Simulation summary

Formula & Symmetry & Theory & Plasma energy of the free electrons [eV] \\
\hline
SrCaNb$_{2}$O$_{6}$ & Pmn2$_{1}$, orthorhombic & r2SCAN, from the optical spectrum & 4.23 \\
VCoB3 & Cmcm & r2SCAN, from the optical spectrum & 3.60 \\